DFT results

Formula  Space group  Case  Functional  Remark  Result
H-terminated Si(001)-(2×1)  -  reaction SiH2(g) + H* → SiH3* (insertion in a surface bond) at a surface Ge atom next to Si, 2.36 nm² cell  r²SCAN+rVV10  -  product-state bond length of the newly formed Si–Ge bond 2.37 angstrom; product-state bond length of the newly formed Si–H bond 1.49 angstrom
O adatom on a freestanding 2H-WS$_{2}$ monolayer  -  -  rev-vdW-DF2  not checked against measurements  binding energy of the free neutral atom to the sheet (positive if bound) 3.51 eV
purple plague (gold dialuminide)  -  r2SCAN structure  r²SCAN + spin-orbit coupling  -  ballistic-limit conductance per cross-sectional area, current crossing the (001) plane 0.644 ×10¹⁵ S/m²; ballistic-limit conductance per cross-sectional area, current crossing the (110) plane 0.655 ×10¹⁵ S/m²; ballistic-limit conductance per cross-sectional area, current crossing the (111) plane 0.700 ×10¹⁵ S/m²
monoclinic HfO2  P21/c  interstitial Mo, charge -1, spin 1/2, about C1 symmetry, nucleus: Hf with 7 O at 2.03 to 2.26 Å, 3.59 Å from the atom with the most spin  DD-PBE0 on HSE06 geometries  hardly checked against measurements for such a metal; the isotropic part lacks core polarization  isotropic component of the ¹⁷⁷Hf hyperfine tensor 6.64 MHz; b(¹⁷⁷Hf) in A∥ = a + 2b 0.60 MHz
gas-phase dissociative ionization e⁻ + AlH3(SMe2) → AlH2(SMe2) + H⁺ + 2 e⁻  -  -  r²SCAN-D4//ωB97X-D3(BJ)  not checked against measurements  thermodynamic threshold energy at 0 K 17.07 eV
amorphous multicomponent oxide with In, Ga and Zn cations in a mole ratio of 2:1:3  -  In atom (bonded to 6 O; 3.88 Å from the defect) at an O vacancy holding one H (charge +1; as H on metal; the missing O was bonded to 1 In, 1 Ga and 2 Zn; nearest metals Ga at 1.8 Å, Zn at 2.0 Å, Zn at 2.4 Å, In at 2.6 Å and Zn at 3.5 Å)  HSE06 on r²SCAN geometries  such values missed their lab check, which had only other elements; a learned potential made the glass; the sign means little, as η is near 1  indium-115 quadrupolar coupling C_Q 239 MHz
SiBr$_{4}$/Ge(100)-p(2×2), clean surface with buckled dimers  -  coverage 0.78 per nm², intact  ωB97M-V//r²SCAN+rVV10  the same calculation in r2SCAN+rVV10 missed its lab check; at best metastable, as a reacted form is lower in r2SCAN+rVV10  adsorption energy, negative when adsorption is favourable -0.69 eV
SiH$_{4}$ on the (0001) surface of cobalt  -  -  detailed balance with unit sticking on r²SCAN+rVV10//rev-vdW-DF2  the same calculation in rev-vdW-DF2 missed its lab check on binding energies; some starts fell apart, so it may be short-lived  log10(k$_{d}$/s⁻¹) for desorption at 200 °C -7.0; log10(k$_{d}$/s⁻¹) for desorption at 300 °C -3.2; log10(k$_{d}$/s⁻¹) for desorption at 400 °C -0.6